When AcCsSSe [R3m] is calculated with AM05, the average volume per atom is 36.4 Å^3/atom.
When NaLi2MoF6 (sodium lithium molybdenum fluoride) [R-3] (uniaxially strained by -3% along [0001]) is calculated with mBJ, the largest local spin magnetic moment μ_spin is 2.736 μB.
When AgZn2AlS4 [I-42m] is calculated with r2SCAN, the formation energy is -0.95 eV atom⁻¹.
We ran HSE06 on As2In3N [P3m1] (biaxially strained by -1% in the (10-10) plane) and found that its average volume per atom is 23.6 Å^3/atom.
We ran SevenNet-0 (machine-learned potential) on V3Pb [Cmcm] (remark: doubtful; without LO-TO splitting) and found that its maximum zone-center phonon frequency (no LO-TO splitting) is 207 cm⁻¹.
We ran GAM on Cs4K2Rb2S3Se [Fmm2] and found that its calculated band-gap energy is 1.55 eV.
When MgBePb2As4 (magnesium beryllium lead arsenide) [I-4] is calculated with LDA, the formation energy is -0.06 eV atom⁻¹.
When Mg3AgCu2 intermetallic [P4/mmm] is calculated with PET-OMAD-S (machine-learned potential), the lowest optical phonon frequency at Γ (imaginary shown as negative) is 90.49 cm⁻¹.
When InGaY4P6 (indium gallium yttrium phosphide) [Cm] is calculated with GW (G₀W₀@r2SCAN), the calculated smallest valence-to-conduction band gap at the same k-point is 0.541 eV.
When AgCuO10Se4 [P-1] is calculated with vdW-DF-C09, the largest local spin magnetic moment μ_spin is 0.000 μB.
We ran r2SCAN on Hf4PtAg intermetallic [P4/mmm] (remark: without LO-TO splitting) and found that its maximum zone-center phonon frequency (no LO-TO splitting) is 173 cm⁻¹.
We ran PET-OMat-S (machine-learned potential) on Sb2Sc3Se [P-3m1] and found that its lowest optical phonon frequency at Γ (imaginary shown as negative) is 91.68 cm⁻¹.